1. AgCuAl$_{2}$O$_{4}$ (No. 187), -1.2% biaxial strain in the (0001) plane: M06-SX calculated band gap 2.9 eV